crystal, case, functional, remark, wavenumber of the lowest of three localised chlorine modes in a rigid host [cm^-1], frozen-host Cl vibrational frequency ν2 (second of three in ascending order) [cm^-1], chlorine vibrational wavenumber in the fixed host (highest of three modes) [cm^-1]
additional Cl atom in a-Mo2C, "in one cell, at the highest saddle of the easiest endless path, with nearby atoms Mo 2.25, Mo 2.30, Mo 2.32, Mo 2.38, C 2.56, Mo 2.72, Mo 2.86 Å away", r2SCAN, "a learned potential made the glass; no mode is imaginary here, as the unstable one also moves the host", 287, 384, 439
additional Cl atom in a-Al60Ti40, "in one cell, at the most stable site, with nearby atoms Ti 2.34, Ti 2.34, Ti 2.45, Ti 2.63, Al 2.66 Å away", r2SCAN, "a most stable site has a host atom moved to another place, and a lower one may have been missed; a learned potential made the glass", 189, 209, 343